SG4 gives an atomically thin sheet of trigonal Al1 Cl1 S1 (P3m1) (layer count 3) (remark: doubtful) an electron affinity (EA) of 6.95 eV. WC predicts that an orthorhombic Al2 As3 In1(100) slab (Cmc2$_{1}$) (d$_{slab}$ = 12.3 Å) has a computed band gap of 1.42 eV.